Simulation summary

Within HSE06+D3, TiLu$_2$O$_5$ [#63] is found to have a calculated direct gap E$_g$^dir of 5.00 eV, a mass density of 7.29 g/cc and an energy relative to competing phases of 86 meV atom⁻¹.

Within r²SCAN, In$_4$Pd$_2$Mg$_5$ [#14] is found to have a ΔH$_f$ of -0.4 eV/atom.

AlAg$_3$ [#194] was studied in r2SCAN, harmonic, where its lowest zone-centre optical mode frequency calculated with r2SCAN (negative if imaginary) equals 45 cm⁻¹, its max. phonon frequency at q = 0 (r2SCAN, without NAC) equals 222 cm⁻¹, its r2SCAN minimum phonon frequency ω$_{min}$ over cell-doubling modes (< 0 if imaginary) equals 41 cm⁻¹, its r2SCAN most negative phonon frequency (0 if no imaginary modes) equals 0 cm⁻¹, its maximum phonon wavenumber at the r2SCAN level equals 222 cm⁻¹ and its r²SCAN mean phonon frequency equals 127 cm⁻¹.

AlFe$_4$Si$_3$ [#146] was studied in r²SCAN, where its spectral width of the hyperbolic region equals 0.00 eV, its chroma √(a*² + b*²) equals 2, its L* colour parameter equals 74, its a* (+ red, − green) equals -2, its b* (yellowness/blueness) equals 0.7 and its plasma energy (minimum over polarisation directions) equals 2.40 eV.

Ga4Se3 [Pnnm] (temperature: 300, bands: hse06, carriers: holes, doping: 19) was studied in perturbation theory (r2SCAN), where its high-frequency dielectric constant ε$_∞$ used in the AMSET calculation equals 11.8.

Mg$_2$BO$_3$F [#62] was studied in HSE, where its lattice thermal conductivity along the a axis at 300 K from the Boltzmann transport equation with HSE06 equals 7.40 W/mK, its κ$_{ph}$,b (300 K, HSE06 BTE) equals 10.88 W/mK, its lattice thermal conductivity along the c axis at 300 K (BTE, HSE06) equals 6.61 W/mK, its thermal-conductivity-weighted median phonon mean free path at 300 K from HSE06 BTE calculations equals 18.3 nm, its isotopically pure mean κ$_L$ at 300 K (HSE06, BTE) equals 8.46 W/mK and its τ$_{4ph}$⁻¹/τ$_{tot}$⁻¹ for heat-carrying phonons at T = 300 K (HSE06, Boltzmann equation) equals 7.7 %.

Within r²SCAN, BeZn$_3$Se$_4$ [#160] is found to have a volume of 21 Å^3/atom.

Within r2SCAN+rVV10, BiMgCa [#139] is found to have a spectral width of the hyperbolic region of 0.00 eV, a chroma √(a*² + b*²) of 2, a L* colour parameter of 73, an a* (+ red, − green) of -1, a b* (yellowness/blueness) of -2 and a plasma energy (minimum over polarisation directions) of 1.88 eV.

Nb$_3$B$_4$ [#71] was studied in r²SCAN, where its clean-limit London penetration depth (r2SCAN, with any spin-orbit correction) equals 39 nm, its ξ$_{clean}$ (r²SCAN, incl. spin-orbit coupling correction, if any) equals 3485 nm, its λ$_{ep}$⟨(ħω)²⟩ in r²SCAN, including any correction for spin–orbit coupling equals 756 meV² and its electron-phonon-coupling-weighted log-average phonon energy equals 35.9 meV.

Within AMSET without the carriers' screening of phonons (r2SCAN's bands fitted to HSE06's, with spin-orbit coupling), In$_2$ZnGeN$_4$ [#31] (temperature: 600, bands: hse06, carriers: electrons, doping: 19) is found to have a μ$_n$ at 600 K from AMSET of 219 cm²/Vs, an electron mobility μ$_e$ at 600 K along the second-highest-mobility axis (AMSET) of 217 cm²/Vs, a fraction of electron scattering due to polar phonons in the pure crystal at 600 K of 93 %, a Fröhlich scattering rate for electrons in the pristine material at 600 K of 45.8 per ps, an AMSET-calculated mobility at 600 K for an electron concentration of 10¹⁹ cm⁻³ of 126 cm²/Vs and an electrical conductivity σ calculated with AMSET for 10¹⁹ cm⁻³ electron doping at 600 K of 202 S/cm.

Within Meep, on r2SCAN with the gap of HSE06, BaRuO4 [P21/c] (gap: HSE06, wavelength: 225, period: 100, width: 30, height: 150) is found to have a wire grid polarizer contrast ratio at 225 nm of 9.5 dB and a wire-grid polarizer transmittance at 225 nm of 64 %.

InMgAgSe$_3$ [#8] was studied in Boltzmann equation in r2SCAN+rVV10, where its Wigner coherence term as a fraction of the total lattice thermal conductivity at 300 K (r2SCAN, Boltzmann transport) equals 7.27 %, its r2SCAN Boltzmann-transport lattice thermal conductivity anisotropy (highest/lowest direction) at 300 K equals 1.58, its lowest principal lattice thermal conductivity at 300 K from the phonon Boltzmann equation with r2SCAN force constants equals 0.95 W/mK, its average phonon linewidth-to-frequency ratio at 300 K from the Boltzmann transport equation with r2SCAN equals 4.69 %, its direction-averaged lattice contribution to the thermal conductivity at 300 K from Boltzmann transport theory at the r2SCAN level equals 1.17 W/mK and its average κ$_{lat}$ (r2SCAN+vdW, 300 K, grain size 20 nm) equals 0.639 W/mK.

Sn$_3$InY$_2$ [#65] was studied in r2SCAN, from the Fermi surface, where its directionally averaged Drude plasma energy equals 5.08 eV.

Within r²SCAN, Au$_5$Pd$_6$Nd [#71] is found to have a ΔH$_f$ of -0.4 eV/atom.

TaCoTe$_5$ [#63] was studied in G0W0 from r2SCAN, where its G0W0 electron lifetime at 2 eV equals 7.0 fs, its single-shot GW inelastic MFP of excited electrons at 2 eV equals 1.8 nm, its single-shot GW inelastic MFP of excited electrons at 5 eV equals 1.2 nm, its τ$_h$ at 2 eV (G₀W₀) equals 3.5 fs and its hot-hole inelastic mean free path λ$_h$ at 2 eV from one-shot GW equals 0.9 nm.

AlInO$_3$ [#194] was studied in G0W0 from r2SCAN, where its fast impact-ionisation onset E$_{onset}$ (electrons, G0W0) equals 13.02 eV, its calculated G0W0 band gap used for the impact ionization rates equals 4.83 eV, its onset of fast hole impact ionization (II) in one-shot GW equals 11.9 eV and its one-shot GW lifetime of electrons 15 eV above the bottom of the conduction band equals 4.83 fs.